bismuth tin sulfide Bi₂Sn₂S₅ (No. 164) / r2SCAN meta-GGA / non-SOC r2SCAN band gap 0.54 eV
Sb(SeO₃)F (No. 11) / r2SCAN meta-GGA / non-SOC r2SCAN band gap 3.99 eV